K2CrPu2Se6 in C2/m, #12 was studied in r2SCAN+rVV10, where its states at Fermi level with spin-orbit coupling equals 0.71 per eV per atom.
LaFeCo2 in R-3m, #166 was studied in r2SCAN, where its volume equals 18.4 Å³ per atom.